Simulation summary

PBEsol on r2SCAN+rVV10 geometries run on tetragonal PbTiO₃:N (N_O at a head-to-tail 90° DW, wall plane (101)), charge -1, defect at (0, 0.5, 0.5) of the non-polar parent's cell, one defect per 89 Å² of wall (remark: not checked against measurements; a lower bound) finished: clean-wall barrier for an equal wall area = 0.047 eV
r2SCAN on r2SCAN+rVV10 geometries run on Cr in place of Hf at the 180° domain wall on (010) in polar orthorhombic (Pca21) Hf0.5Zr0.5O2, with the tetragonal pattern reversed and the polar layers in register, which is locally Pbca, cations ordered in planes that alternate along c, charge -1, defect at (0, 0, 0) of the non-polar parent's cell, one defect per 53 Å² of wall, wall moving with oxygen crossing the cation plane (remark: not checked against measurements) finished: clean-wall barrier for an equal wall area = 0.774 eV
LDA on r2SCAN+rVV10 geometries run on Si in place of Hf paired with a vacancy of O at the 180° domain wall on (100) in polar orthorhombic (Pca21) HfO2, with the tetragonal pattern reversed and the polar layers in register, charge 0, defect at (0, 0, 0) and (0.25, -0.25, 0.25) of the non-polar parent's cell, 3-fold O site, one defect per 51 Å² of wall, wall moving with oxygen crossing the cation plane (remark: not checked against measurements) finished: clean-wall barrier for an equal wall area = 0.124 eV
r2SCAN+rVV10 run on Sr in place of Hf paired with a vacancy of O at the 180° domain wall on (100) in polar orthorhombic (Pca21) Hf0.5Zr0.5O2, with the tetragonal pattern reversed and the polar layers in register, cations ordered in planes that alternate along c, charge 0, defect at (0, 0, 0) and (0.25, -0.25, 0.25) of the non-polar parent's cell, 3-fold O site, one defect per 51 Å² of wall, wall moving with oxygen crossing the cation plane (remark: not checked against measurements) finished: clean-wall barrier for an equal wall area = 0.112 eV
HSE06 on r2SCAN+rVV10 geometries run on (Mg_Al, V_N) defect pair at the 180° domain wall parallel to (112̄0) in hexagonal wurtzite AlN, the armchair inversion boundary, charge +2, defect at (0.333, 0.667, 0) and (-0.333, 0.333, 0) of the non-polar parent's cell, one defect per 107 Å² of wall, wall moving held flat (remark: not checked against measurements) finished: clean-wall barrier for an equal wall area = 2.017 eV
r2SCAN on r2SCAN+rVV10 geometries run on Cd_Al at the 180° domain wall parallel to (112̄0) in hexagonal wurtzite AlN, the armchair inversion boundary, charge -1, one defect per 107 Å² of wall, wall moving held flat (remark: not checked against measurements) finished: clean-wall barrier for an equal wall area = 2.048 eV
r2SCAN on r2SCAN+rVV10 geometries run on Be_Ga at the 180° domain wall parallel to (213̄0) in hexagonal wurtzite GaN, an IDB* with a kink every 2½ cells, whose step moves those kinks, charge -1, one defect per 87 Å² of wall (remark: not checked against measurements) finished: clean-wall barrier for an equal wall area = 1.135 eV
PBEsol on r2SCAN+rVV10 geometries run on Gd substituting for Zr at the 180° domain wall on (100) in ferroelectric orthorhombic (Pca2_1) ZrO₂, with the tetragonal pattern kept and the polar layers in register, charge -1, defect at (0, 0, 0) of the non-polar parent's cell, one defect per 51 Å² of wall, wall moving with oxygen staying in its cation tetrahedron (remark: not checked against measurements; depends on the cell's width) finished: clean-wall barrier for an equal wall area = 0.198 eV